Crystal	Space group	Theory	Theoretical energy gap [eV]
carbon ditelluride	Pbcn, no. 60	rMS-RPBEl	1.17